Simulation summary

interphase-boundary diffusion of Ru along coincidence-matched Mo(110)/Ti-terminated TiN(111), 14:13 coincidence cell, rotation angle 0.8°, TiN strained by 0.2% and -2.7% | PBEsol (remark: the same calculation in r2SCAN missed its lab check; an idealized interface) | energy penalty for substitutional occupancy by Ru relative to its most stable state there 0.00 eV | energy of the Ru_Mo–v_Mo pair above the most favourable Ru configuration there 2.58 eV | relative energy of the Ru interstitial or interstitialcy, referenced to the most stable Ru state there 3.86 eV